Simulation summary

We ran PET-OMat-S (machine-learned potential) on ZrV2N3 [P4/mmm] (remark: without LO-TO splitting) and found that its highest zone-center phonon is 643 cm-1.
When Na$_2$CaCl$_4$ [C2/m] is calculated with HSE06 (remark: without LO-TO splitting), the highest zone-center phonon is 258 cm-1.
We ran r2SCAN on LiTiPtAl [F$\bar{4}$3m] (remark: doubtful) and found that its hole mass (harmonic mean over directions) is 1.173 m_e.
We ran HSE06 on Pd$_3$AuInSn [P3m1] and found that its density of states within about 0.2 eV of the Fermi level is 0.309 states/eV per atom.